DFT results

Ta segregant at the Ti-terminated Ru(0001)/TiN(111) coincidence interface, site of lowest segregation energy, one solute atom per 1.01 nm², near-coincidence match of 16:13 surface cells, in-plane rotation 13.9°, misfit accommodated by straining TiN 0.3% and 0.3% by r²SCAN (remark: an idealized interface, with no sites tried inside the TiN) -> shortest Ta-Ru distance from the solute 2.61 Å, Bader charge of the Ta solute 1.41 e, Hirshfeld magnetic moment of the Ta solute 0.00 μB, Voronoi volume of the Ta solute 14.1 Å³
isolated system of one neutral lithium atom and one neutral selenium atom, lowest-energy electronic solution found, vs. two non-interacting atoms by scalar-relativistic PBE0 (remark: not checked against measurements) -> interaction energy (0.8 Å apart) 52.75 eV, interaction energy (0.9 Å apart) 34.44 eV, interaction energy (1 Å apart) 23.22 eV, interaction energy (1.1 Å apart) 15.66 eV, interaction energy (1.2 Å apart) 10.26 eV, interaction energy (1.3 Å apart) 6.347 eV
amorphous InGaZnO₄, Ga atom (bonded to 5 O at 1.86 to 2.14 Å), defect-free quenched configuration #7 by HSE06 on r2SCAN geometries (remark: such values missed their lab check; a learned potential made the glass) -> quadrupole coupling C_Q of ⁷¹Ga 20.2 MHz
beta-Si₃N₄, C-on-Si substitution, charge +1, spin 1/2, about Cs symmetry, nucleus: Si with 4 N at 1.73 Å, 1.73 Å from the atom with the most spin by r2SCAN on HSE06 geometries -> net spin on the atom (in its Voronoi cell) 0.004 electrons
rocksalt MgO, Co-on-Mg substitution, charge-state-specific ground-state geometry by HSEsol (remark: the supercell may bias an open shell's anisotropy; not checked against measurements) -> isotropic principal value of the elastic dipole (positive if it expands the crystal) (charge 0) 0.4 eV
hydroxylated monoclinic HfO₂(1̄11) with 2.3×10¹⁴ cm⁻² terminal and 2.3×10¹⁴ cm⁻² bridging OH groups, reaction O-H* + HfI4 → O-HfI3* + HI (first ligand exchange), 1.31 nm² supercell by RPBE//r2SCAN+rVV10 (remark: not checked against measurements) -> reaction energy (from the separated reactants to the separated products) -0.25 eV, reaction energy (from the separated reactants to the separated products, at the best site found) -0.34 eV, reaction energy (from the separated reactants to the adsorbed products, before desorption) -0.13 eV, desorption energy of the gaseous product -0.12 eV
surface reaction AlI₂(ads) + CuCl(ads) → AlClI₂(ads) + Cu(ads) on Al-terminated θ-CuAl₂(001) by rev-vdW-DF2 (remark: this method missed its lab check) -> activation barrier from the separately adsorbed reactants 0.26 eV
perovskite SrTiO3 with 1 Bi for Sr and 1 Na for Sr in 4 formula units, lowest arrangement found, stress-free, space group Pm, pseudocubic axes a ≤ b ≤ c by LDA (remark: not checked against measurements) -> lattice constant a 3.833 Å, lattice constant b 3.844 Å, lattice constant c 3.869 Å, volume per formula unit 57.01 Å³, mean bond angle at the anions that join octahedra 162.3 degrees, largest deviation of a cell angle from 90° 0.4 degrees